Compound, Symmetry, Case, Functional, Remark, ²⁹Si Fermi contact term [MHz], ²⁹Si anisotropic hyperfine parameter b (with A∥ = a + 2b) [MHz]
β-silicon nitride, -, "N vacancy neighboring Hf incorporated on the Si sublattice, charge 0, spin 1/2, on the N site with 3 Si at a mean 1.73 Å, about Cs symmetry, nucleus: Si with 3 N at 1.75 Å, 2.76 Å from the atom with the most spin", DD-PBE0 on HSE06 geometries, the isotropic part lacks core polarization, -352, -23.5
4H-silicon carbide, "P6_3mc, No. 186", "vanadium incorporated on the Si sublattice neighboring F incorporated on the C sublattice, 4H polytype, charge +1, spin 3/2, on the hexagonal site of C and the quasi-cubic site of Si, about C1 symmetry, nucleus: Si with 4 C at 1.85 to 1.89 Å, 3.16 Å from the atom with the most spin", r²SCAN on HSE06 geometries, this charge is never the stable one; a state with opposed spins is lower; the ground state is unsure; the isotropic part lacks core polarization, -12.2, -0.74